Simulation summary

hydroxylated α-cristobalite SiO2(101) surface with a single-silanol density of 4.9 OH/nm², etch step (*O)3Si(OH) + FNO(g) → (*O)3SiF + OH(NO)(g) (FNO replacing OH), cell area 1.63 nm² by RPBE//r2SCAN+rVV10 (remark: not checked against measurements) → E_ads before reaction (negative = bound) -0.11 eV, ΔE_rxn (separated reactants → separated products) -0.50 eV, overall reaction energy at the most favorable site found, separated reactants to separated products -0.56 eV, ΔE_rxn (separated reactants → adsorbed products, before desorption) -0.58 eV, desorption energy of the product molecule 0.08 eV
Si(100)-(2×1):H with one H on each dimer atom, etch step (*Si)2(*SiH)SiF + HCl(g) → (*Si)(*SiH)SiClF + *SiH (HCl breaking the Si-Si back bond), cell area 1.18 nm² by ωB97M-V//r2SCAN+rVV10 with a CCSD(T) cluster correction (remark: not checked against measurements) → E_ads before reaction (negative = bound) -0.28 eV, ΔE from the separated reactants to the product -0.39 eV